Simulation summary

* Y2Ni12As7 (space group P-6): r2SCAN magnetic moment 0.00 μB per atom
* Ti3TaC4 (space group Pm-3m): r2SCAN magnetic moment 0.00 μB per atom
* Ti4GaSn (space group P-6m2): r2SCAN+rVV10 (remark: the magnetic order is undecided) magnetic moment 0.14 μB per atom
* FeCo3 (space group Fm-3m): r2SCAN magnetic moment 2.15 μB per atom
* Ba2PrInTe5 (space group Cmc21): r2SCAN+rVV10 (remark: 4f moments left out) magnetic moment 0.00 μB per atom
* NaOCN (space group R3m): r2SCAN magnetic moment 0.00 μB per atom
* YPd2Sn (space group Pna21): r2SCAN magnetic moment 0.00 μB per atom
* Ge2Te3 (space group C2): vdW-DF-cx magnetic moment 0.00 μB per atom
* Ti2PtGa (space group I4/mmm): r2SCAN magnetic moment 0.00 μB per atom
* Y11Pd4Al9 (space group Cmmm): r2SCAN magnetic moment 0.00 μB per atom
* Ba3V2O8 (space group R-3m): r2SCAN magnetic moment 0.00 μB per atom
* BiNiIO6 (space group P-31c): r2SCAN magnetic moment 0.00 μB per atom
* BaTiO3 (space group Amm2): r2SCAN magnetic moment 0.00 μB per atom
* InGaN2 (space group P3m1): HSE06 magnetic moment 0.00 μB per atom
* MgCrF6 (space group R-3): r2SCAN+U magnetic moment 0.25 μB per atom
* AgCd2AlTe4 (space group I-42m): r2SCAN+rVV10 magnetic moment 0.00 μB per atom
* V6CrSi (space group Pm-3): r2SCAN magnetic moment 0.02 μB per atom
* Na2LiUO4 (space group I4/mmm): r2SCAN magnetic moment 0.00 μB per atom
* Pr4N3 (space group R-3m): PBEsol (remark: 4f moments left out) magnetic moment 0.06 μB per atom
* Nd2GeBr2 (space group P-3m1): r2SCAN+rVV10 (remark: 4f moments left out) magnetic moment 0.00 μB per atom
* HfCu2 (space group P6/mmm): r2SCAN magnetic moment 0.00 μB per atom
* Mg5NbRh6 (space group Cmmm): r2SCAN magnetic moment 0.00 μB per atom
* Sc4C (space group P-3m1): r2SCAN (remark: the magnetic order is undecided) magnetic moment 0.28 μB per atom
* Y2ThNi (space group Pnma): r2SCAN magnetic moment 0.21 μB per atom
* Tm5S7 (space group C2/m): r2SCAN+rVV10 (remark: 4f moments left out) magnetic moment 0.00 μB per atom
* In2Te2S (space group R3m): r2SCAN+rVV10 magnetic moment 0.00 μB per atom
* Ruddlesden-Popper Sr3Fe2O7: r2SCAN (remark: the magnetic order is undecided) magnetic moment 0.65 μB per atom
* SrIn2As2 (space group P63/mmc): r2SCAN magnetic moment 0.00 μB per atom
* SbSe2 (space group C2/m): HSE06 magnetic moment 0.00 μB per atom
* MgMnPd6 (space group I4mm): r2SCAN (remark: the magnetic order is undecided) magnetic moment 0.66 μB per atom
* LiGdCuTe4 (space group P4/nmm): r2SCAN (remark: the magnetic order is undecided) magnetic moment 0.99 μB per atom
* CaRh3Ge7 (space group R-3c): r2SCAN+rVV10 magnetic moment 0.00 μB per atom